{"formula": "barium nickel silicide (BaNi2Si)", "sg": "Pmmn", "xc": "SevenNet-l3i5 (machine-learned potential)", "average volume per atom [Å3/atom]": 20.1}
{"formula": "Nb-Ta-W compound NbTa2W3", "sg": "P4/mmm", "xc": "PET-MAD-S 1.6 (machine-learned potential)", "E_f [eV/atom]": -0.06}
{"formula": "Y-Ga-Al compound Y4Ga2Al", "sg": "R-3m", "xc": "SevenNet-0 (machine-learned potential)", "G_VRH [GPa]": 14.24, "E_Hill [GPa]": 39.30, "elastic stiffness constant C11 [GPa]": 75.35, "elastic stiffness constant C12 [GPa]": 48.74, "elastic stiffness constant C13 [GPa]": 39.86, "elastic stiffness constant C33 [GPa]": 82.31}
{"formula": "MoCu2", "sg": "I4/mmm", "xc": "vdW-DF-C09", "Debye temperature from elastic constants [K]": 396.7}